{"formula": "Si substituting for Ti at the Σ3 (112)[1-10] symmetric tilt grain boundary in rock-salt TiN", "case": "substituting on the most compressed Ti site, one solute atom per 0.88 nm²", "xc": "r²SCAN", "remark": "not checked against measurements", "solute binding energy relative to a substitutional site in bulk TiN, negative if bound [eV]": -0.50}